DFT results

[r2SCAN with HSE06 band edges] ScCo on O-terminated diamond(001) (remark: this method failed its lab check): electron injection barrier = 3.70 eV, hole injection barrier = 1.60 eV
[r2SCAN+rVV10 with HSE06 band edges] 1L platinum disulfide in contact with tantalum disulfide (remark: this method failed a lab check: a barrier's change between two contacts, against spectra): electron injection barrier = 1.639 eV, hole injection barrier = 1.011 eV
[r2SCAN+rVV10 with HSE06 band edges] Pm-3m LaSn3(100) on P-43m Cu3NbS4(100) (remark: this method failed a lab check: a barrier's change between two metals on one substrate): electron injection barrier = 0.44 eV, hole injection barrier = 2.14 eV
[r2SCAN with hybrid band edges] interface between Sn0.6Zr0.4O2 and gallium phosphide (remark: a learned potential made the glass; this method failed its lab check): electron barrier height = -0.644 eV, hole barrier height = 2.68 eV